Simulation summary

Crystal  System  Functional  Remark  Highest occupied level relative to that of the polar Pca2_1 film, aligned at the anions [eV]  Conduction band edge relative to that of the polar Pca21 film, with levels aligned at the anions [eV]
Ba-doped monoclinic HfO2 (P21/c) with Ba on 3.12% of cation sites and charge-compensating vacancies on 1.56% of O sites  clamped to the polar phase's (111) plane at +3% biaxial strain, in its own lowest orientation, one quasi-random Hf31BaO63 cell  HSE06 on r2SCAN+rVV10 geometries  not checked against measurements  -0.01  -0.04